Computed values

Calculations on dissociation of adsorbed SiHCl₃ into SiHCl₂* and Cl* on Si-terminated CoSi₂(111) with r2SCAN+rVV10//rev-vdW-DF2 (remark: the same calculation in rev-vdW-DF2 missed its lab check) yield a forward activation barrier from the adsorbed reactant of 1.00 eV and a saddle-point energy with respect to the gaseous reactant of 0.59 eV.
With rev-vdW-DF2, we obtain for CH₃C(CH)N* → CH₃CN* + CH* on Ni(111) (remark: this method missed its lab check) a forward activation barrier from the adsorbed reactant of 0.94 eV.
Calculations on the reaction RuCp2* → Ru(Cp)* + (Cp)* on Ru(0001) precovered with 1.9 (Cp) per nm² (surface cell area 1.59 nm²) with optB88-vdW//rev-vdW-DF2 (remark: the same calculation in rev-vdW-DF2 missed its lab check on clean surfaces' barriers; DFT didn't follow the whole path) yield a forward activation barrier from the adsorbed reactant of 1.54 eV and a saddle-point energy with respect to the gaseous reactant of 0.73 eV.
With RPBE//rev-vdW-DF2, we obtain for CFO* → CF* + O* on Cu(111) a forward activation barrier from the adsorbed reactant of 2.41 eV.
With rev-vdW-DF2, we obtain for Br transfer from Al(N(CH₃)₂)3Br* to the Al-terminated γ-TiAl(110) surface to give Al(N(CH₃)₂)3* and Br* (remark: this method missed its lab check) a forward activation barrier from the adsorbed reactant of 0.91 eV.
With r2SCAN+rVV10//rev-vdW-DF2, we obtain for the reaction AlCpCl2* → AlCl2* + (Cp)* on Al-terminated Al3Ta(110) (remark: the same calculation in rev-vdW-DF2 missed its lab check; the saddle has no imaginary mode on a rigid slab) a forward activation barrier from the adsorbed reactant of 0.67 eV and a saddle-point energy with respect to the gaseous reactant of -1.79 eV.
Calculations on TiNI* → TiI* + N* on TiN(100) (N/Ti-terminated) with rev-vdW-DF2 (remark: this method missed its lab check) yield a forward activation barrier from the adsorbed reactant of 3.09 eV.
Calculations on NHN* → NH* + N* on Mo(110) with rev-vdW-DF2 (remark: this method missed its lab check) yield a forward activation barrier from the adsorbed reactant of 0.32 eV.
Calculations on the surface reaction SiH₃Cl* → SiH₃* + Cl* on the Si-terminated MnP-type RhSi(011) surface (axes b < a < c) with r2SCAN+rVV10//rev-vdW-DF2 (remark: the same calculation in rev-vdW-DF2 missed its lab check; the saddle is mainly another motion than the bond's breaking) yield a forward activation barrier from the adsorbed reactant of 0.01 eV and a saddle-point energy with respect to the gaseous reactant of -0.68 eV.
Calculations on the reaction HCO* → CH* + O* on Rh(111) precovered with 4.0 C per nm² (1.01 nm² cell) with rev-vdW-DF2 (remark: this method missed its lab check on clean surfaces' barriers; the layer rearranges into a higher form than its reference, and a lower one may exist) yield a forward activation barrier from the adsorbed reactant of 1.55 eV, an ETS − E(separately adsorbed products) of 1.55 eV and a ΔEa,app (covered − clean), with gas-phase reference states of 0.48 eV.
With r2SCAN+rVV10//rev-vdW-DF2, we obtain for the reaction MoOCl2* → MoCl2* + O* on Si-terminated tetragonal MoSi2(112) (remark: the same calculation in rev-vdW-DF2 missed its lab check) a forward activation barrier from the adsorbed reactant of 0.33 eV.
With r2SCAN+rVV10//rev-vdW-DF2, we obtain for the reaction Mo(NH2)F6* → MoF6* + NH2* on Mo/N-terminated β-Mo2N(001) (remark: the same calculation in rev-vdW-DF2 missed its lab check; may include the slab's own magnetism; the barrier may be too low, as DFT didn't follow the whole path) a forward activation barrier from the adsorbed reactant of 0.41 eV.
Calculations on dissociation of adsorbed MoBr₂ into MoBr* and Br* on Si-terminated Mo₃Si(110) with RPBE//rev-vdW-DF2 yield a forward activation barrier from the adsorbed reactant of 0.22 eV.
Calculations on splitting of NH₂NH* into NH₂* + NH* on the mixed hafnium/nitrogen-terminated HfN(100) surface with rev-vdW-DF2 (remark: this method missed its lab check; the program warned about an electronic state) yield a forward activation barrier from the adsorbed reactant of 0.67 eV.
With rev-vdW-DF2, we obtain for the elementary step Ta(NH)Cl* → Ta(NH)* + Cl* on the N-terminated (10-11) surface of ε-phase TaN (remark: this method missed its lab check) a forward activation barrier from the adsorbed reactant of 0.62 eV.
Calculations on the dissociation of adsorbed CH₃CH₂CH into adsorbed CH₃CH₂C and adsorbed H on the Ru/Si-terminated (110) surface of CsCl-type RuSi with r2SCAN+rVV10//rev-vdW-DF2 (remark: the same calculation in rev-vdW-DF2 missed its lab check) yield a forward activation barrier from the adsorbed reactant of 0.21 eV.
With RPBE//rev-vdW-DF2, we obtain for dissociation of adsorbed MoOBr₂ into MoBr₂* and O* on Si-terminated Mo₅Si₃(110) (remark: the saddle has no imaginary mode on a rigid slab; the barrier may be too low, as DFT didn't follow the whole path; the top lies below the separated reactants or products) a forward activation barrier from the adsorbed reactant of -0.07 eV.
With r2SCAN+rVV10//rev-vdW-DF2, we obtain for CCH₂CH₂CHCCH₂CHC* → CCH₂CH₂CCCH₂CHC* + H* on Ir(211) (remark: the same calculation in rev-vdW-DF2 missed its lab check) a forward activation barrier from the adsorbed reactant of 0.95 eV.
With r2SCAN+rVV10//rev-vdW-DF2, we obtain for the reaction Sc(CH3NCH2)(N(CH3)2)2* → Sc(N(CH3)2)2* + CH3NCH2* on Al/Sc-terminated Al3Sc(111) (remark: the same calculation in rev-vdW-DF2 missed its lab check) a forward activation barrier from the adsorbed reactant of 0.44 eV.
Calculations on chlorine loss from adsorbed TiCl₄ (TiCl₄* → TiCl₃* + Cl*) on the Si/Ti-terminated C54-TiSi₂(131) slab with bulk axes a < b < c with rev-vdW-DF2 (remark: this method missed its lab check; the saddle has no imaginary mode on a rigid slab; it probably has a faster way to split) yield a forward activation barrier from the adsorbed reactant of 0.14 eV and a saddle-point energy with respect to the gaseous reactant of -3.15 eV.
With optB88-vdW//rev-vdW-DF2, we obtain for the CH₃OH* → CH₃* + OH* step on the Si-terminated PtSi(011) surface, indexed with b < a < c (remark: the same calculation in rev-vdW-DF2 missed its lab check) a forward activation barrier from the adsorbed reactant of 0.73 eV and a saddle-point energy with respect to the gaseous reactant of -0.08 eV.
Calculations on ring-opening reaction of cyclo[CCHCHCHCH]* to adsorbed CHCHCHCHC over Co(0001) with RPBE//rev-vdW-DF2 yield a forward activation barrier from the adsorbed reactant of 0.49 eV.
With RPBE//rev-vdW-DF2, we obtain for the reaction SiCl2* → SiCl* + Cl* on Si-terminated TaSi2(10-12) (remark: the saddle is mainly another motion than the bond's breaking) a forward activation barrier from the adsorbed reactant of 0.29 eV and a saddle-point energy with respect to the gaseous reactant of -1.07 eV.
With rev-vdW-DF2, we obtain for the reaction Al(CH3)3* → Al(CH3)2* + CH3* on Al/Ni-terminated NiAl(110) precovered with 7.5 Cl per nm² (surface cell area 0.94 nm²) (remark: this method missed its lab check on clean surfaces' barriers) a forward activation barrier from the adsorbed reactant of 0.62 eV and a saddle-point energy with respect to the gaseous reactant of 0.05 eV.